Computed values

At the DFT (PBEsol) level, rs-BaO (16-f.u. supercell, 4 Ba replaced with Ca) (single quasirandom supercell with P1 symmetry at zero stress) (remark: not checked against measurements) shows a lowest optical phonon frequency ω(Γ) for the 32-atom cell with no LO-TO correction of 47 cm^-1 and a maximum optical phonon frequency at Γ (32-atom cell, LO–TO splitting neglected) of 413 cm^-1.
At the PBEsol on rescaled r²SCAN geometries level, the C$_\text{i}$ defect in hafnium mononitride [Fm-3m] (secondary low-energy C kick-out site at N, 1-fold N coordination, off-site N relaxation, 0.01 Å from nearest ideal N site) (remark: not checked against measurements) shows a ZPE-uncorrected site energy measured from the r2SCAN-preferred carbon site (coordination of 6 Hf and 1 N, host nitrogen displaced off the lattice sites) of -0.28 eV.
At the HSE06 hybrid DFT level, near-interfacial nitrogen vacancy in the Al$_2$O$_3$/Al$_{0.25}$Ga$_{0.75}$N(0001) system (d = 0.9 Å from interface 2 into Al$_{0.25}$Ga$_{0.75}$N, (000-1) N-face of Al$_{0.25}$Ga$_{0.75}$N abutting Al$_2$O$_3$, NN: 1 Al + 3 Ga) (remark: one site in one model; this method missed its lab check) shows a Fermi-contact term A$_{iso}$ for Ga-69, atom of highest spin density, q = +2 of 223.3 MHz.
At the DFT (PBEsol) level, layered hexagonal phase of AlN containing calcium at 16.7% and hafnium at 16.7% of the cation sites, constrained to stay flat (lattice-matched in plane to wurtzite (0001), biaxially strained by +1%, one SQS supercell (Al$_{32}$Ca$_8$Hf$_8$N$_{48}$)) (remark: not checked against measurements) shows an a-axis lattice parameter of 3.336 angstrom and a unit-cell parameter c of 4.564 angstrom.
At the ωB97X-D3(BJ) level, the gas-phase protonolysis Ta(N(CH$_3$)$_2$)5 + HI → Ta(N(CH$_3$)$_2$)4I + HN(CH$_3$)$_2$ shows a change in entropy from reactants to products at 298 K and 1 bar of 51.9 J/(mol K) and a zero-point energy correction to the reaction enthalpy of 13.2 kJ/mol.
According to r2SCAN meta-GGA, the Rh$_\text{Zr}$ defect in HZO [P2$_1$] (atomically ordered alloy) has a d$_{min}$(Rh–O), q = +2 of 1.88 angstrom, a Rh dopant offset from the lattice site at q = +2 of 0.33 angstrom, a d$_{min}$(Rh–O), q = -1 of 2.02 angstrom, a Rh dopant offset from the lattice site at q = -1 of 0.36 angstrom, a d$_{min}$(Rh–O), q = -2 of 2.07 angstrom and a Rh dopant offset from the lattice site at q = -2 of 0.36 angstrom.
At the r2SCAN meta-GGA level, a Zn atom (bonded to 4 O at 1.93 to 2.03 Å) in amorphous indium gallium zinc oxide with an atomic ratio of In:Ga:Zn = 1:3:6 (non-defective cell, melt-quench realization 6) (remark: such values missed their lab check; a learned potential made the glass) shows a ⁶⁷Zn C_Q of 26.5 MHz and a quadrupole asymmetry parameter η of 0.56.
According to transition-state theory on r²SCAN+rVV10, the reaction GeCl4(g) → GeCl3* + Cl* (dissociative adsorption) at the two atoms of one dimer (bare Ge and bare Ge) on hydrogen-passivated (2×1) reconstruction of the germanium (001) surface, outside the reaction site (2.56 nm² surface cell) (remark: this method missed its lab check on barriers) has a log10 of the gas-surface reaction rate in s⁻¹ per free site at a reactant gas pressure of 1 Torr and 300 °C of 3.0, a log10 of the gas-surface reaction rate in s⁻¹ per free site at a reactant gas pressure of 1 Torr and 400 °C of 2.8, a log10 of the gas-surface reaction rate in s⁻¹ per free site at a reactant gas pressure of 1 Torr and 500 °C of 2.7, a log10 k (s⁻¹) for barrier crossing from the adsorbed state, 300 °C of 10.4, a log10 k (s⁻¹) for barrier crossing from the adsorbed state, 400 °C of 10.7 and a log10 k (s⁻¹) for barrier crossing from the adsorbed state, 500 °C of 10.9.